- V5Se4 [I4/m], (110) surface: PBEsol work function 3.8 eV
- Ni3Pt4Ta [I4/mmm, no. 139], (116) surface plane: r²SCAN work function 4.9 eV
- SrPd3In2 [P6/mmm], (11-21) surface: r²SCAN work function 4.0 eV
- GeMnRh [Pnma, no. 62], (101) surface plane: r²SCAN work function 4.3 eV
- NbPSc [Pnma, no. 62], (210) surface plane: r²SCAN work function 3.8 eV
- CHf4N [I41md, no. 109], (100) surface plane: r²SCAN work function 3.5 eV
- Rh2Sc6Sn [Immm, no. 71], (111) surface plane: r²SCAN work function 3.6 eV
- Al2Hf3Pd3 [Cmcm, no. 63], (010) surface plane: r²SCAN work function 4.2 eV
- HfPtZn [Cmcm, no. 63], (011) surface plane: PBEsol work function 4.0 eV
- Hf3Sn [P63/mmc, no. 194], (0001) surface plane: r2SCAN+rVV10 work function 4.3 eV
- SbSe [P-3m1, no. 164], (0001) surface plane: r2SCAN+D4 work function 4.8 eV
- NZr6 [P-3m1, no. 164], (01-13) surface plane: r²SCAN work function 3.8 eV